According to r²SCAN+rVV10, C5Cu6N (P3m1, No. 156) has an average volume per atom of 9.3 A^3/atom.

According to r²SCAN+rVV10, N2O6Ra (P21/m, No. 11) has an average volume per atom of 15.4 A^3/atom.

According to r2SCAN, In5Ta18TlW12 (Pmm2, No. 25) has an average volume per atom of 18.7 A^3/atom.

According to r2SCAN, Gd16MnO40Si7 (P1, No. 1) has an average volume per atom of 13.0 A^3/atom.

At the r²SCAN+rVV10 level, BaSe2Sn2Te (P-3m1, No. 164) shows an average volume per atom of 31.7 A^3/atom.

According to r2SCAN, Cd3Ga2Li3Nb4O8 (P-3m1, No. 164) has an average volume per atom of 12.6 A^3/atom.

According to r2SCAN, Ag14Sb12O37 (P3) has an average volume per atom of 14.2 A^3/atom.

At the r2SCAN level, GeNiY (Pnma, No. 62) shows an average volume per atom of 17.6 A^3/atom.

At the HSE06 level, O5Sr2W (Pnma, No. 62) shows an average volume per atom of 13.7 A^3/atom.

According to r2SCAN, BeKP (P63/mmc, No. 194) has an average volume per atom of 20.8 A^3/atom.

At the r²SCAN+rVV10 level, AlLi2S8TlZn4 (P-42m, No. 111) shows an average volume per atom of 20.2 A^3/atom.

According to r2SCAN, LaO2Tl (R-3m, No. 166) has an average volume per atom of 19.3 A^3/atom.